RPBE//rev-vdW-DF2 gives the reaction MoCpN* → MoN* + (Cp)* on Mo/N-terminated β-Mo2N(001) (remark: DFT didn't follow the whole path) an activation energy (E_a) relative to the adsorbed reactant state of 1.45 eV.
r2SCAN+rVV10 predicts that a C atom (bonded to 2 H, C and Ru) of intact adsorbed RuCpEt(CO)2 on Mo(110)-(2×1)-O (θ = 1/2, 3-fold hollow sites) (coverage 0.89 per nm²) has a distance from C to its nearest bonded H neighbour of 1.08 Å, a longest C–H bond length of 1.09 Å, a d(C–C) of 1.51 Å, a C-Ru bond distance of 2.18 Å and a height z (z = 0 at the top heavy atom of the adsorbate-free surface) of 2.7 Å.
r2SCAN + T-matrix and Boltzmann transport gives Si on Ga's site in ZnInGaO4 (space group R3m) (ordered model, charge +1, no free-carrier scattering, 1e20 defects/cm³) (remark: this method missed its lab check on dopants that give free carriers; the defect's scattering is probably a little low; the real, disordered material conducts heat much less well) a lattice thermal conductivity perpendicular to the c axis at 300 K of 25.7 W/mK and a lattice contribution to the thermal conductivity in the c direction at 300 K of 19.0 W/mK.
rev-vdW-DF2 predicts that an ordered monolayer of the phosphonic acid C6H7O3P (R-PO(OH)2 → RPO3* + H2, R = phenyl) on pristine (0001) facet of Co (3.81 molecules per nm², 2 per cell) (remark: this kind of calculation missed its lab check; such changes were mostly too negative) has a work function shift relative to the uncoated surface of -1.35 eV.
r2SCAN+rVV10 gives 4-layer MoS2 with AbA BaB AcA CaC stacking (sites lettered from the bottom, anions in capitals) (remark: not checked against measurements) a valence band maximum at the Γ point with respect to the top-surface vacuum level of -5.572 eV, a proportion of the valence-band-edge state localised in layer 1 from the bottom of 6 %, a proportion of the valence-band-edge state localised in layer 2 from the bottom of 34 %, a proportion of the valence-band-edge state localised in layer 3 from the bottom of 47 %, a proportion of the valence-band-edge state localised in layer 4 from the bottom of 13 % and a CBM energy at the K point referenced to the top-surface vacuum level of -4.443 eV.
r2SCAN+rVV10 gives the band of the antisymmetric C-H stretch of CH3 bonded to C (6 modes per cell) at the reacting site after the step Si-H* + Hf(NEtMe)4 → Si-Hf(NEtMe)3* + HNEtMe on Si(100)-(2×1):H with one H bonded to each Si of every dimer (1.2 nm² cell) (remark: the product may have lower forms) a mean bond length ⟨r⟩ of the stretching bonds of 1.094 Å and a Cartesian interatomic force constant along the bond of 29.7 eV/Å².
r2SCAN+rVV10 with PBEsol's Born charges and ε∞ predicts that RP-structured Sr5Ti4O13 ((001) film at +2% biaxial strain, space group Cmc21, the ideal Ruddlesden-Popper cell's axes a ≤ b, single domain at 0 K and fixed strain) (remark: this method missed its lab check; the cell is polar, so this may be a frozen ferroelectric's response) has a mean static dielectric constant ε_0 of 68.1, a static dielectric constant perpendicular to the film of 34.6, an ε_a(0) of 84.8, a b-axis static dielectric constant of 84.8 and a static dielectric constant along c of 34.6.
PBE0-D3(BJ)//ωB97X-D3(BJ) gives the gas-phase dissociative electron attachment e⁻ + CoOCl → CoO⁻ + Cl (remark: not checked against measurements; a ground state's spin is unsure) a thermodynamic threshold (T = 0 K) of 2.56 eV.